| compound | space group | case | method | remark | result |
|---|---|---|---|---|---|
| carbon dioxide phase I | - | pressurized to 2 GPa | r2SCAN+D3(BJ) | - | electron band mass 0.73 m₀ |
| Mn4Fe2PbSn | P-4m2 | - | GGA-PBEsol | not the ground state; doubtful: the cells may be in different spin or electronic states, so their differences needn't come from the stated change | calculated density 9.888 g/cm^3; average nearest-neighbor distance ⟨d_NN⟩ 2.630 Å; cell length a 3.948 Å; unit-cell edge length c 7.084 Å; mean bond length between the Sn site and its 8 nearest neighbours 2.610 Å |